According to DFT (PBEsol), monoclinic Sc8P2As2Bi3Sb in C2/m has an excess enthalpy over a mechanical mixture of Imma Sc4PAsBi2 and Imma Sc4PAsSb2 of -6.494 meV atom⁻¹.